Simulation summary

La/Na co-substituted Sr5Ti4O13 (Ruddlesden-Popper phase, 1 La and 1 Na replacing Sr in 2 f.u.), minimum-energy configuration among those examined, symmetry P1, at zero applied stress by PBEsol (remark: not checked against measurements; its symmetry isn't settled) => ω_min of the optical phonons at Γ (44-atom cell, nonanalytic term excluded) 20 cm⁻¹, maximum optical phonon frequency at Γ (44-atom cell, LO–TO splitting neglected) 820 cm⁻¹
perovskite SrZrO3 with 1 Mg for Zr and 2 La for Sr in 8 formula units, lowest arrangement found, stress-free, space group P1 by PBEsol (remark: not checked against measurements) => ω_min of the optical phonons at Γ (40-atom cell, nonanalytic term excluded) 63 cm⁻¹, maximum optical phonon frequency at Γ (40-atom cell, LO–TO splitting neglected) 762 cm⁻¹